First-principles data

compound & symmetry & system & theory & remark & result \\
\hline
bare W(110) & - & F atom (bonded to Hf, and to W of the surface; one of 3 alike) of intact adsorbed HfF4, coverage 0.88 per nm² & r²SCAN on r²SCAN+rVV10 geometries & - & Bader charge on F in the ground state -0.75 e; Bader charge of F with the core hole (hole charge included) -0.05 e; core-hole-induced increase in the adsorbate's Bader electron count (overestimates CT) 0.53; initial-state F 1s CLS range over like atoms (max − min) 0.09 eV \\
low-density amorphous InGaZnO4 (5.53 g/cm³) & - & O atom (bonded to 1 Ga and 2 Zn; 1.88 Å from the defect) at an O vacancy holding two H (charge +2; as one H on metal and a hydroxyl; the missing O was bonded to 4 In; nearest metals In at 2.3 Å, In at 2.3 Å, In at 2.3 Å, In at 2.6 Å and Ga at 3.6 Å) & LAK on r²SCAN geometries & such values missed their lab check; a learned potential made the glass; the sign means little, as η is near 1 & ¹⁷O quadrupole coupling C_Q (eQV_zz/h) -2.80 MHz \\
PbZrO3 & Pbam & Be on Pb's site, on the 4g site with 4 O neighbours at a mean 2.50 Å, with the pure elements as reservoirs & HSE06 & a lower state may be missing; not checked against measurements & formation energy for E_F in the middle of the band gap -2.33 eV; defect charge state q (E_F at midgap) 0.00 e; formation energy E_f of the defect with charge 0 for a Fermi level at the top of the valence band -2.33 eV; formation energy E_f of the defect with charge -2 for a Fermi level at the top of the valence band 5.15 eV \\
a-SiO2 (4.1 OH/nm²) & - & Mo(C6H6)2 adsorbed on a full inhibitor layer of acetic acid (bound by AcOH + OH* → C2H3O2* + H2O; 3.4 per nm²), less one molecule per cell,, 1.45 nm² surface unit cell & r²SCAN+rVV10 & not checked against measurements; a structure isn't fully relaxed; one patch of a glass that a learned potential made; the slab has a lower form & adsorption energy of the intact molecule, negative when bound -0.58 eV \\
diamond cubic Si & Fd-3m & vacancy of Si next to interstitial Cl, net spin 1 μB at charge +2 and 0 μB at charge +1 & DD-r²SCAN & may be a broken-symmetry spin state; such values missed their lab check & full width at half maximum of the emission band at 0 K for electron capture at charge +2 0.08 eV \\
intermediate minimum on the potential energy surface for the gas-phase ligand exchange RhF6 + SiH2Cl2 → RhClF5 + SiH2ClF & - & quartet, whose only reacting bonds are the old Rh-F and the new Si-F, off the path & ωB97X-D3(BJ) & - & Rh-F internuclear distance for the bond broken in going from reactants to products 2.12 Å; Mayer bond index of the Rh-F bond that the reaction cleaves 0.27; Si-Cl internuclear distance for the bond broken in going from reactants to products 3.37 Å; Mayer bond index of the Si-Cl bond that the reaction cleaves 0.05; r_Rh–Cl (bond formed during the reaction) 4.92 Å; Mayer bond index of the Rh-Cl bond that the reaction creates 0.00 \\
O interstitial in a Ti3AlC(001)/amorphous HfO2/Ti3AlC(001) stack & - & 1.8 Å from the outermost atomic plane of the electrode at interface 2, 7.2×10¹³ cm⁻² & HSE06 & one site in one model; run without spin & number of electrons transferred from the defect to the electrode (Bader) -0.95; oxygen Bader charge -1.55 e \\
gas-phase fragmentation of the rearranged RuOCl4⁺ cation to RuCl4⁺ and atomic oxygen & - & - & ωB97M-V//ωB97X-D3(BJ) & not checked against measurements; unsure, as CCSD(T) disagrees & E_diss at 0 K 2.64 eV \\
BHOC(CF3)(CHC(CF3)(O))(ads) → BOC(CF3)(CHC(CF3)(O))(ads) + H(ads) on Cu(111) & - & - & r²SCAN+rVV10//rev-vdW-DF2 & the same calculation in rev-vdW-DF2 missed its lab check & reaction barrier measured from the adsorbed reactant 0.79 eV \\
wurtzite aluminum nitride & P63mc & Si substituting for N (SiN), charge +1, spin 1, about Cs symmetry, nucleus: N with 4 Al at 1.87 to 1.91 Å, 3.14 Å from the atom with the most spin, mean of 2 alike & HSE06 & - & nitrogen-14 hyperfine interaction tensor eigenvalue closest to zero 4.20 MHz; intermediate-magnitude principal value of the ¹⁴N hyperfine tensor 4.21 MHz; A(¹⁴N) principal value (largest in magnitude) 10.3 MHz; core-polarization correction to the ¹⁴N Fermi-contact hyperfine coupling -1.90 MHz \\
the reaction RuCl2(CO)2* → RuCl2(CO)* + CO* on Ru(0001) precovered with 9.8 O per nm² & - & 1.02 nm² cell & harmonic transition-state theory on optB88-vdW//rev-vdW-DF2 & the same calculation in rev-vdW-DF2 missed its lab check on clean surfaces' barriers; the barrier may be too high, as the path starts above the reactants' lowest state & log10 k_fwd (s⁻¹) at 200 °C 2.4; log10 k_fwd (s⁻¹) at 300 °C 4.2; log10 k_fwd (s⁻¹) at 400 °C 5.5 \\
substitutional Al on Ni sites at the (110) twin boundary of MnP-type NiSi & - & Ni-site substitution, d = 2.9 Å from the GB plane, GB area per solute 0.68 nm² & r2SCAN & not checked against measurements & impurity segregation energy with respect to a substitutional lattice site in bulk NiSi (negative if bound) -0.21 eV \\
bare Pt(111) slab & - & one impact of a neutral 6.8 eV Xe atom, polar angle of incidence 45°, impact parameters of 1.71 Å and 0.47 Å with respect to two first-layer Pt atoms, surface temperature 0 K, depth counted downward from the top host atom & r²SCAN molecular dynamics & one trajectory, not a mean & ΔE_pot at 112.7 fs 2.17 eV; ΔE_pot at 134.2 fs 1.82 eV; ΔE_pot at 188.1 fs 1.48 eV; ΔE_pot at 238.8 fs 1.43 eV; ΔE_pot at 289 fs 1.21 eV; ΔE_pot at 339.5 fs 0.88 eV \\
aqueous Si-Si bond oxidation reaction Si(SiH3)2(OH)-SiH3 + H2O2 (cluster model of silicon) & - & no further explicit waters, etchant at 1 mol/L, one-step oxidation & DLPNO-CCSD(T)/CBS//B3LYP-D4 plus ωB97M-V/SMD solvation & this method missed its lab check; the change with temperature is unreliable; a closed shell was kept, though an open one is lower & log10(k_Eyring/s⁻¹) per bond at 80 °C with 1 mol/L etchant -6.9 \\
Mo(110) with half a monolayer of O adsorbed at three-fold hollows in a (2×1) pattern & - & Si atom (in SiH3; bonded to 3 H, and to O of the surface) of reacted SiH4 (split into SiH3 (on O) and H (on Mo)), θ = 0.89 nm⁻² & RPBE ΔSCF on r²SCAN+rVV10 geometries & not checked against measurements; other products may be lower & Si 2p3/2 CLS relative to Si coordinated to 4 H in an isolated SiH4 molecule, with the pre-adsorption surface work function added -0.85 eV \\
amorphous Si3N4 film surface with NH2 and NH site densities of 4.3 and 4.3 nm⁻², respectively & - & reaction N-H* + HfCp(NMe2)3 → N-Hf(C5H5)(NMe2)2* + HNMe2 (HfCp(NMe2)3 = (cyclopentadienyl)tris(dimethylamido)hafnium) at a full inhibitor layer of acetic acid (bound by AcOH + NH2* → C2H3O2* + NH3; 4.3 per nm²), less one molecule per cell,, surface cell area 1.16 nm², p = 10 Pa & transition-state theory on optB88-vdW//r²SCAN+rVV10 & not checked against measurements; its edge-sharing tetrahedra may be unusually reactive; one patch of a glass that a learned potential made; the slab has a lower form; with estimated vibrations & Arrhenius activation energy E_a with the adsorbed state as initial state, T = 250 °C 1.41 eV; log10 of the rate constant from the adsorbed state in s⁻¹ at 250 °C -3.2; common logarithm of the rate coefficient for the reverse process (per second) at 250 °C 8.0; log10 of the reactive sticking probability at 250 °C -12.3 \\